reaction Ru(EtCp)* + H* → Ru* + EtCpH* on Ru(0001), EtCpH: 1-ethylcyclopentadiene; r²SCAN+rVV10//rev-vdW-DF2 (remark: this method puts whole depositions too far uphill); reaction energy with each species adsorbed separately 0.76 eV
InGaZnO4 (amorphous), O atom (bonded to 1 In, 1 Ga and 1 Zn; 3.42 Å from the defect) at an O vacancy (charge +2; the missing O was bonded to 2 In and 2 Zn; nearest metals Zn at 2.1 Å, In at 2.3 Å, In at 2.4 Å, Zn at 2.6 Å and Ga at 3.2 Å); LAK on r²SCAN geometries (remark: such values missed their lab check; a learned potential made the glass); C_Q(¹⁷O) 4.55 MHz
dissociative attachment process e + TaCl5 → Cl + TaCl4⁻ in the gas phase; ωB97M-V//ωB97X-D3(BJ) (remark: not checked against measurements; a ground state's spin is unsure); 0 K thermochemical limit for the reaction 1.59 eV
Zr adatom on Zr(0001); r²SCAN+rVV10 (remark: this method missed its lab check on metal adatoms; the slab's magnetism may be an artefact); adsorption energy relative to the free atom (negative = bound) -4.807 eV